DFT-LDA gives orthorhombic Mo3ReS8 (#25) (-0.8% isotropic strain within the (010) plane) a density of states N(E) averaged over approximately EF ± 0.4 eV of 0.252 states/eV per atom. DFT-LDA gives trigonal WMoAl10 (#149) (+1% strain applied along the [1-100] axis) a density of states N(E) averaged over approximately EF ± 0.4 eV of 0.198 states/eV per atom.